Calculated properties

As measured, Si0.5Ge0.5 (alloy, amorphous) has an optical gap of 1.45 eV (film, hydrogenated a-Si,Ge:H, about 50 at.% Ge, glow discharge, Tauc plot). PBEsol predicts that B_Si (next to 3 Ge and 1 Si) in trigonal SiGe (#156) (1 out of 12) has a computed widest band gap in the vicinity of the Fermi level of 0.326 eV and a computed ε(lowest unoccupied) − ε(highest occupied) of 0.000 eV.